[RPBE + dilute-defect thermodynamics] orthorhombic Al6Re in Cmcm, no. 63, 0.2 at% Al above stoichiometry (remark: the same calculation in r2SCAN missed its lab check on diffusion in compounds; a lower path may exist; may depend on the cell's size): effective activation energy at 300 °C of diffusion by the divacancy, formation plus migration (along c) = 3.57 eV
[HISS] regular Si atom (as a self-trapping site) near the interface of amorphous HfO2 on amorphous SiO2, within a-SiO2, 2.2 Å beyond interface 1, first shell of 4 O (remark: one site in one model; the same calculation in HSE06 missed its lab check): effective correlation energy U (charge -1) = -0.40 eV